Computed values

We ran r2SCAN-D4//ωB97X-D3(BJ) on the gas-phase reaction HfCp2Cl2 + SiH3OH → Hf(OSiH3)CpCl2 + CpH (second reactant: a molecular model of a lone silanol, in its smallest model; surface modeled: silica) (remark: not checked against measurements; part of the path wasn't followed, so the barrier may be higher) and found that its 298 K activation enthalpy for the singlet channel measured from the separated-reactant asymptote is 38.8 kJ mol⁻¹.

We ran transition-state theory on rev-vdW-DF2//r2SCAN+rVV10 on the reaction APTES → C9H22NO3Si* + H* (by N-H scission, with the H going to the surface's N; APTES = (3-aminopropyl)triethoxysilane) on clean TiN(100) surface (1.16 nm² periodic slab, gas held at 10 Pa) (remark: this method missed its lab check on sticking probabilities; crowded by its periodic images; the product can fall back, so it assumes a further step that takes 1 s; the product is barely a minimum; with estimated vibrations) and found that its log10(r_net / s⁻¹) per site at 150 °C, competing reactions neglected is -14.1, its log10(r_net / s⁻¹) per site at 250 °C, competing reactions neglected is -10.9, its log10(r_net / s⁻¹) per site at 350 °C, competing reactions neglected is -8.8 and its log10(r_net / s⁻¹) per site at 450 °C, competing reactions neglected is -8.8.

We ran transition-state theory on optB88-vdW//r2SCAN+rVV10 on the reaction Ru(dmbd)(CO)3 → RuC9H10O3(NH2)* (in which the surface's Si-N bond parts, with what it took from the surface in brackets; Ru(dmbd)(CO)3 = tricarbonyl(2,3-dimethylbutadiene)ruthenium) at a full inhibitor layer of acetylacetone (enol) (bound by Hacac + NH2* → C5H7O2* + NH3; 3.4 per nm²), less one molecule per cell, on amorphous Si3N4 with 4.3 NH2 and 4.3 NH per nm² (1.16 nm² cell, gas at 10 Pa) (remark: not checked against measurements; its edge-sharing tetrahedra may be unusually reactive; one patch of a glass that a learned potential made; the product can fall back, so it assumes a further step that takes 1 s; the slab has a lower form; with estimated vibrations) and found that its log10(r_net / s⁻¹) per site at 150 °C, competing reactions neglected is -20.8, its log10(r_net / s⁻¹) per site at 250 °C, competing reactions neglected is -20.0 and its log10(r_net / s⁻¹) per site at 350 °C, competing reactions neglected is -19.4.

When the dissociation of YH2(NH2) into YH(NH2) and H in the gas phase is calculated with B2GP-PLYP-D3(BJ)//ωB97X-D3(BJ) (remark: not checked against measurements), the BDE at 0 K is 2.96 eV.

When gaseous AsO2H⁺ (doublet, cation of: hydridodioxoarsenic) is calculated with ωB97X-D3(BJ), the ZPVE is 0.347 eV.

When substitutional N on the O site in amorphous In-Zn-O (In:Zn = 1:2) (O site originally coordinated by two Zn (2.02, 2.04 Å) and two In (2.09, 2.16 Å), Fermi level at the CBM, relative to ½N2 and ½O2) is calculated with r²SCAN (remark: a learned potential made the glass; not checked against measurements, and a related check on crystals missed; a single hole may be bound too weakly; one site in one model), the formation energy at charge 0 is 4.83 eV.

We ran PBE0-D3(BJ)//ωB97X-D3(BJ) on the reaction RuCl(CO)(g) + e⁻ → RuCl(g) + CO⁺(g) + 2e⁻ (remark: not checked against measurements; a ground state's spin is unsure) and found that its thermodynamic energy threshold E_thr at 0 K is 15.99 eV.

When the reaction MoF6 → MoF5* + F* at a full inhibitor layer of ethanol (bound by EtOH + OH* → C2H5O* + H2O; 5.4 per nm²) on amorphous Al2O3 with 7.2 OH/nm² (1.11 nm² surface unit cell) is calculated with r2SCAN+rVV10 (remark: one patch of a glass that a learned potential made; the slab has a lower form), the qB(reacting O, TS) from Bader charge analysis is -1.45 e, the qB(reacting Al, TS) from Bader charge analysis is 2.61 e, the qB(reacting Mo, TS) from Bader charge analysis is 3.09 e and the qB(reacting F, TS) from Bader charge analysis is -0.81 e.

When a substitutional Al impurity at the Si site in tetragonal MoSi2 is calculated with PBEsol (remark: not checked against measurements), the V_rel is 1.9 Å³, the slope of the defect formation energy versus biaxial strain in the (001) plane (tensile positive) is 12 meV/% and the strain derivative of the defect formation energy under uniaxial tension along [100] is 4 meV/%.

We ran HSE06 on r2SCAN geometries on a Zn atom (bonded to 4 O; 3.72 Å from the defect) at an O vacancy (charge 0; the missing O was bonded to 3 In and 1 Zn; nearest metals Zn at 1.7 Å, In at 1.8 Å, In at 2.2 Å, In at 2.6 Å and Zn at 3.5 Å) in amorphous oxide with a metal composition of In:Ga:Zn = 2:1:1 (remark: such values missed their lab check; a learned potential made the glass) and found that its ⁶⁷Zn quadrupole coupling constant (C_Q) is -6.7 MHz.

When a single Co adatom on one pseudomorphic layer of Cu grown on Ru(0001) is calculated with transition-state theory on PBEsol with r2SCAN+rVV10's prefactor (remark: not checked against measurements; the added element's arrangement is assumed; the prefactor is assumed, and may be tenfold off; only a scale, as the barrier is under 3 kT), the adatom-surface atom exchange rate per path at 100 °C is 1.7e+11 s⁻¹, the adatom-surface atom exchange rate per path at 250 °C is 3.7e+11 s⁻¹ and the adatom-surface atom exchange rate per path at 400 °C is 5.7e+11 s⁻¹.

When Cu on Hf's site in HfZrO4 (space group Pc) (an ordered alloy, in its lowest form at each charge) is calculated with DD-r2SCAN (remark: not checked against measurements), the relaxation volume at charge -3, Fermi level at the top of the valence band is 8.1 Å³, the relaxation volume (charge state -3, electron reservoir at the CBM) is 1.6 Å³, the strain derivative of the defect formation energy, dE_f/dε, for biaxial tension in the (001) plane, q = -3, EF at the VBM is -97 meV/% and the strain coefficient of the formation energy for uniaxial stress along [100], tension positive, charge state q = -3, EF = VBM is 25 meV/%.

We ran RPBE on r2SCAN+rVV10 geometries on a shorted capacitor of polar (Pca21) Hf0.5Zr0.5O2 (001) between Mo(110) electrodes (8 cation planes thick, ordered alloy, bcc Mo strained to fit the film, abrupt single-domain model, polarization counted from cubic fluorite, with La in place of all the outermost cations and 1/2 O removed for each outermost cation at its top interface, at the bottom electrode) (remark: the same calculation in r2SCAN+rVV10 missed its lab check; includes any change in the interface's bonding) and found that its change in electron Schottky barrier height on polarization reversal (P away from minus toward the electrode) is 0.13 eV.

When monolayer penta-PdSe2 (free-standing) containing Ru_Pd is calculated with rev-vdW-DF2 (remark: a lower bound, as the guest's own compounds aren't counted; not checked against measurements), the E^f[D^0] at the Se-rich limit, with hcp Ru as the Ru reservoir is 1.65 eV and the E^f[D^0] at the Pd-rich limit, with hcp Ru as the Ru reservoir is 2.03 eV.

We ran LC-ωPBE-D3(BJ)/SMD//B3LYP-D4 on Si–O bond cleavage in Si(OH)F2-OSiH3 (a cluster model of SiO2) by HF2⁻ in aqueous solution (6 additional explicit water molecules, 1 M etchant, associative mechanism) (remark: this method missed its lab check; in ωB97M-V/SMD it lies below a neighboring minimum, so is no barrier from that side) and found that its Gibbs energy ΔG of transition state 3 (hydrogen transfer step) with respect to infinitely separated reactants at 25 °C is -5.8 kJ mol⁻¹.

We ran r2SCAN+rVV10 on wurtzite GaN with Lu on 33.3% of the cation sites (stress-free, one quasi-random Ga32Lu16N48 cell, uniform polarization reversal through the layered hexagonal structure) (remark: not checked against measurements) and found that its polarization switching barrier is 237.1 meV per formula unit, its ΔE between final and initial polarization states, E_final − E_initial, with dopants kept on their original sites is 1.5 meV per formula unit and its Ps = ΔP/2 along the c axis is 111.4 μC/cm2.